{"formula": "cassiterite (tin(IV) oxide)", "case": "substitutional Ni impurity at the Sn site (NiSn), charge -1, spin 3/2, about D2h symmetry, nucleus: O with 1 Ni at 2.03 Å and 2 Sn at 2.03 to 2.04 Å, 2.03 Å from the atom with the most spin, mean of 4 alike", "xc": "HSE06 hybrid DFT", "remark": "the ground state is unsure", "¹⁷O isotropic hyperfine coupling constant [MHz]": -20.4, "A_dip(¹⁷O) (A∥ = A_iso + 2A_dip) [MHz]": -5.76, "nuclear quadrupole coupling constant of ¹⁷O [MHz]": 6.59, "EFG asymmetry parameter η": 0.26, "site spin magnetisation (Voronoi-cell integration) [electrons]": 0.113, "s-orbital spin population in the atom's PAW sphere [electrons]": 0.008}
{"formula": "amorphous InGaZnO_x (In/Ga/Zn molar ratio 2/1/3)", "case": "Zn atom (bonded to 4 O; 3.94 Å from the defect) at an O vacancy with one H 2.6 Å away (charge -1; as H on metal; the missing O was bonded to 3 In and 1 Zn; the metals nearest to the vacant site are In at 1.8 Å, Zn at 2.3 Å, In at 2.3 Å, In at 2.6 Å and Zn at 2.8 Å)", "xc": "LAK on r²SCAN geometries", "remark": "such values missed their lab check; a learned potential made the glass; it may ionize in a larger cell; metals trap two of the electrons, and in HSE06 such forms are almost never as stable as charge +1", "⁶⁷Zn quadrupole coupling C_Q (eQV_zz/h) [MHz]": 23.9}
{"formula": "O-site vacancy in 5:1 In:Ti amorphous oxide (cation atomic ratio)", "case": "mean over sites", "xc": "r2SCAN meta-GGA", "remark": "a learned potential made the glass; probably too shallow; leaves out levels buried in the valence band, so may be too shallow; some of its traps are shallow in r2SCAN, and may ionise in a larger cell", "occupied Kohn-Sham defect level with respect to the conduction band edge, charge 0 [eV]": -0.65}
{"formula": "amorphous ZnSnO3 network", "case": "reaction Zn-O + NH3 → Zn-NH2 + H-O of one molecule with one Zn-O bond, at one 1.91 Å bond picked as typical, with the attacked Zn bonded to 4 O, and the leaving O to 2 Zn and 1 Sn at angles of 103° and 117° to the bond", "xc": "r²SCAN+rVV10", "remark": "not checked against measurements; a learned potential made the glass; other bonds change too; the search is unsure in glasses with a metal; includes a lasting rearrangement of the glass", "E(pre-reaction complex) − E(empty glass) − E(free molecule) [eV]": 1.46}
{"formula": "adlayer of atomic Al on Al/Cu-terminated η2-CuAl(001) (axes b < c < a)", "case": "1.23 nm² cell", "xc": "rev-vdW-DF2", "remark": "not checked against measurements", "mean energy of formation per adsorbate from Al(s) at 12.2 per nm² [eV]": -0.01, "mean energy of formation per adsorbate from Al(s) at 14.6 per nm² [eV]": 0.00, "mean energy of formation per adsorbate from Al(s) at 17.0 per nm² [eV]": 0.04}
{"formula": "columbium carbide (NbC)", "sg": "Fm-3m", "case": "one B atom captured by the C monovacancy, B next to 6 Nb", "xc": "r2SCAN meta-GGA", "remark": "rough, from a coarse k-mesh", "relaxation volume [Å3]": 2.0}
{"formula": "one-layer AgLaP2S6 sheet adopting the CuInP2S6 structure", "case": "in a form that is antipolar, with alternate rows of cells reversed, on the polar form's lattice", "xc": "DFT-LDA", "remark": "not checked against measurements", "relative energy (polar phase taken as zero) [meV per 10-atom cell]": 18}
{"formula": "Al0.67Sc0.33N:Ca,Ti (8.33 and 8.33 cat%, respectively), layered hexagonal structure with the layers fixed flat", "case": "stress-free, one quasi-random Al24Sc16Ti4Ca4N48 cell", "xc": "DFT-LDA", "remark": "not checked against measurements", "energy relative to the wurtzite-type (B4) structure [meV per formula unit]": 14.0}
{"formula": "Mo-doped Σ27 (115)[1-10] symmetric tilt grain boundary in fcc Cu", "case": "substituting for Cu, 1.0 solute atoms per nm²", "xc": "r2SCAN meta-GGA", "remark": "may depend on the cell's size; the functionals differ on the solute's moment", "Mo impurity moment [Bohr magnetons]": 1.08}
{"formula": "diamond cubic Si", "sg": "Fd-3m", "case": "interstitial Cu, charge 0, spin 1/2, about Td symmetry, nucleus: Si with 4 Si at 2.36 to 2.39 Å and 1 Cu at 2.71 Å, 2.71 Å from the atom with the most spin, mean of 6 alike", "xc": "DD-PBE0 on HSE06 geometries", "remark": "probably depends on the cell's size; the isotropic part lacks core polarization", "²⁹Si isotropic hyperfine coupling constant [MHz]": -21.7, "²⁹Si anisotropic hyperfine parameter b (with A∥ = a + 2b) [MHz]": -0.18}
{"formula": "S/W(100) (single adatom)", "xc": "transition-state theory on r²SCAN+rVV10", "remark": "this method missed its lab check on barriers; the slab's magnetism may be an artefact", "k_hop,2 per path, second-easiest direction (T = 25 °C) [s⁻¹]": 0.025, "k_hop,2 per path, second-easiest direction (T = 100 °C) [s⁻¹]": 19, "k_hop,2 per path, second-easiest direction (T = 250 °C) [s⁻¹]": 36000, "k_hop,2 per path, second-easiest direction (T = 400 °C) [s⁻¹]": 2.4e+06}
{"formula": "the gas-phase protolysis IrCl(CO)3 + CH3CH(CH3)OH → Ir(CH3CH(CH3)O)(CO)3 + HCl", "xc": "collision-limit rate theory on PW6B95-D3(BJ)//ωB97X-D3(BJ)", "remark": "the same calculation in ωB97M-V missed its lab check on rates; no saddle was found, and the real rate may be far lower", "upper limit to log₁₀ k at 100 °C (high-pressure limit, k in cm³ molecule⁻¹ s⁻¹)": -23.2, "upper limit to log₁₀ k at 200 °C (high-pressure limit, k in cm³ molecule⁻¹ s⁻¹)": -20.6, "upper limit to log₁₀ k at 300 °C (high-pressure limit, k in cm³ molecule⁻¹ s⁻¹)": -19.0, "upper limit to log₁₀ k at 400 °C (high-pressure limit, k in cm³ molecule⁻¹ s⁻¹)": -17.8}